Computed values

[DFT (r2SCAN)] Lu4Hf3O12 [P-1, No. 2]: electron effective mass m_n* (density of states) = 2.0 m_0, effective density of states for electrons at T = 300 K = 7.1e+19 per cm³, E_CB2 − E_CB1 = 0.31 eV, hole effective mass m_h* = 6.2 m_0, m_dh* = 13 m_0, valence band effective density of states N_v at 300 K = 1.2e+21 per cm³
[r2SCAN+rVV10] Cs2MnGaS4 [Fddd, No. 70]: electron effective mass m_n* (density of states) = 2.1 m_0, effective density of states for electrons at T = 300 K = 7.5e+19 per cm³, energy separation to the next conduction band of the same spin = 0.29 eV, hole effective mass m_h* = 4.3 m_0, m_dh* = 5.4 m_0, valence band effective density of states N_v at 300 K = 3.2e+20 per cm³
[r2SCAN+rVV10] CsCdAsBr6 [P312]: electron effective mass m_n* (density of states) = 3.1 m_0, effective density of states for electrons at T = 300 K = 1.4e+20 per cm³, E_CB2 − E_CB1 = 0.22 eV, hole effective mass m_h* = 12 m_0, m_dh* = 16 m_0, valence band effective density of states N_v at 300 K = 1.7e+21 per cm³
[DFT (r2SCAN)] Cs4Pu3O10 [Amm2, No. 38]: electron effective mass m_n* (density of states) = 4.9 m_0, effective density of states for electrons at T = 300 K = 2.7e+20 per cm³, energy separation to the next conduction band of the same spin = 0.00 eV, energy of the opposite-spin conduction band minimum above the CBM = 0.30 eV, hole effective mass m_h* = 5.5 m_0, m_dh* = 4.1 m_0
[DFT (r2SCAN)] zinc chromate [P21/c, No. 14]: electron effective mass m_n* (density of states) = 4.2 m_0, effective density of states for electrons at T = 300 K = 2.1e+20 per cm³, E_CB2 − E_CB1 = 0.06 eV, hole effective mass m_h* = 4.8 m_0, m_dh* = 7.4 m_0, valence band effective density of states N_v at 300 K = 5.1e+20 per cm³
[r2SCAN+rVV10] (O2)SnF5 [C2, No. 5]: electron effective mass m_n* (density of states) = 22 m_0, effective density of states for electrons at T = 300 K = 2.5e+21 per cm³, energy separation to the next conduction band of the same spin = 4.31 eV, energy of the opposite-spin conduction band minimum above the CBM = 0.66 eV, hole effective mass m_h* = 30 m_0, m_dh* = 17 m_0
[DFT (r2SCAN)] PbAlO(AsO4) [C2/c, No. 15]: electron effective mass m_n* (density of states) = 2.8 m_0, effective density of states for electrons at T = 300 K = 1.2e+20 per cm³, E_CB2 − E_CB1 = 0.44 eV, hole effective mass m_h* = 1.4 m_0, m_dh* = 1.7 m_0, valence band effective density of states N_v at 300 K = 5.7e+19 per cm³
[DFT (r2SCAN)] NaZnGaF6 [P-31c, No. 163]: electron effective mass m_n* (density of states) = 0.57 m_0, effective density of states for electrons at T = 300 K = 1.1e+19 per cm³, E_CB2 − E_CB1 = 1.07 eV, hole effective mass m_h* = 25 m_0, m_dh* = 36 m_0, valence band effective density of states N_v at 300 K = 5.3e+21 per cm³
[r2SCAN+rVV10] C9H12Br2CuN4O3 [P-1, No. 2]: electron effective mass m_n* (density of states) = 14 m_0, effective density of states for electrons at T = 300 K = 1.3e+21 per cm³, energy separation to the next conduction band of the same spin = 0.62 eV, hole effective mass m_h* = 15 m_0, m_dh* = 9.4 m_0, valence band effective density of states N_v at 300 K = 7.2e+20 per cm³
[r2SCAN+rVV10] C2H13B11KNO [C2/m]: electron effective mass m_n* (density of states) = 4.2 m_0, effective density of states for electrons at T = 300 K = 2.2e+20 per cm³, E_CB2 − E_CB1 = 0.34 eV, hole effective mass m_h* = 23 m_0, m_dh* = 12 m_0, valence band effective density of states N_v at 300 K = 1e+21 per cm³
[DFT (r2SCAN)] Y2CuGe4O12 [P-1, No. 2]: electron effective mass m_n* (density of states) = 7.1 m_0, effective density of states for electrons at T = 300 K = 4.8e+20 per cm³, energy separation to the next conduction band of the same spin = 1.50 eV, energy of the opposite-spin conduction band minimum above the CBM = 1.45 eV, hole effective mass m_h* = 3.9 m_0, m_dh* = 4.1 m_0
[DFT (r2SCAN)] Er2Te4SO14 [P-1]: electron effective mass m_n* (density of states) = 4.2 m_0, effective density of states for electrons at T = 300 K = 2.2e+20 per cm³, E_CB2 − E_CB1 = 0.14 eV, hole effective mass m_h* = 6.2 m_0, m_dh* = 6.9 m_0, valence band effective density of states N_v at 300 K = 4.6e+20 per cm³